Compound & System & Functional & Remark & Result \\
\hline
V_Si near the interface of SiO$_{2}$ on a strain-relaxed Si$_{0.75}$Ge$_{0.25}$(001) substrate & 1.2 Å into the Si0.75Ge0.25 from interface 1, at a site bonded to 1 Ge + 1 O + 2 Si & TASK & one site in one model; includes a wider rearrangement of the stack; the carrier is trapped on other atoms nearby; its rebonding leaves an atom further out short of a bond; not converged with the cell's size; the same calculation in HSE06 missed its lab check & effective correlation energy U for defect charge q = 0 0.79 eV \\
interstitial O in amorphous In-Ga-Zn oxide (In:Ga:Zn = 5:1:3) & at a site where it rests at charge 0 as a peroxide ion, with O bonded to Zn at 1.97 Å, In at 2.35 Å, and O bonded to In at 2.11 Å, In at 2.16 Å & DD-PBE0 & a learned potential made the glass; not checked against measurements, and a related check on crystals missed; a single hole may be bound too weakly; one site in one model & effective correlation energy U_eff -0.63 eV \\
a-Ga-Zn-O (Ga:Zn = 2:1) containing an O_i defect & at a site where it rests at charge 0 as a peroxide ion, with O bonded to Ga at 1.95 Å, Zn at 2.03 Å, Ga at 2.03 Å, and O bonded to Ga at 1.99 Å, Zn at 2.22 Å & DFT-HSE06 & a learned potential made the glass; not checked against measurements, and a related check on crystals missed; a single hole may be bound too weakly; one site in one model; includes a lasting rearrangement of the glass; a lower form of another sort isn't counted & effective correlation energy U_eff -1.28 eV \\
interstitial O near the interface of amorphous Al2O3 on amorphous SiO2 & 5.6 Å into the amorphous SiO2 from interface 1, bonded to 1 O + 1 Si at charge +1, bonded to 2 Si at charge -2 & HISS & one site in one model; not converged with the cell's size; the same calculation in HSE06 missed its lab check & effective correlation energy U for defect charge q = 0 3.70 eV; effective correlation energy U for defect charge q = -1 -0.67 eV \\
interstitial O in amorphous In2O3 & at a site where it rests at charge 0 as a peroxide ion, with O bonded to In at 2.21 Å, In at 2.42 Å, and O bonded to In at 2.25 Å, In at 2.32 Å, In at 2.56 Å & DD-PBE0 & a learned potential made the glass; not checked against measurements, and a related check on crystals missed; a single hole may be bound too weakly; one site in one model & effective correlation energy U_eff -0.36 eV \\
near-interfacial arsenic vacancy in the HfO$_{2}$/GaAs(110) system & 3.1 Å from interface 1 toward the GaAs bulk, top (110) GaAs/HfO$_{2}$ boundary, bonds to 4 Ga & DFT-HSE06 & one site in one model; the defect moves or rebonds away from this site; this method missed its lab check & effective correlation energy U for defect charge q = 0 -0.41 eV; effective correlation energy U for defect charge q = -1 0.99 eV \\
Sn replacing Ga near the interface of an amorphous Al$_{2}$O$_{3}$ layer on amorphous InGa$_{3}$Zn$_{2}$O$_{8}$ & 4-coordinated site (all O) in amorphous InGa$_{3}$Zn$_{2}$O$_{8}$, 0.7 Å away from interface 1 & HISS & one site in one model; includes a wider rearrangement of the stack; not converged with the cell's size; the same calculation in HSE06 missed its lab check & effective correlation energy U for defect charge q = 0 -1.10 eV \\
a Ga vacancy near the interface of Al2SiO5 on GaN(0001) & 1.5 Å into the GaN from interface 2, the N face, (000-1), of GaN against Al2SiO5, at a site bonded to 4 N & TASK & one site in one model; the defect moves or rebonds away from this site; includes a wider rearrangement of the stack; not converged with the cell's size; the same calculation in HSE06 missed its lab check & effective correlation energy U for defect charge q = +3 1.02 eV; effective correlation energy U for defect charge q = +2 0.43 eV \\